First-principles data

According to HSE06, Sr2Bi2O7 in Imma ((010)-plane biaxial strain: +0.5%) has a longest distance from Sr to its first shell of neighbours of 2.940 Å and a strain normal to the (010) plane of -0.431 %.